Simulation summary

1. CS₂Sc₄Se (P2/m, no. 10): r2SCAN nearest neighbours (Sc–C) 2.32 Å, nearest neighbours (Sc–S) 2.53 Å, nearest neighbours (Sc–Se) 2.64 Å